Calculated properties

| Formula | Functional | Density [g/cm³] | Energy above competing phases [meV/atom] | Cohesive energy [eV/atom] |
|---|---|---|---|---|
| vacancy-ordered double perovskite Cs2PtI6 | r2SCAN+rVV10 | 5.58 | -77 | 2.79 |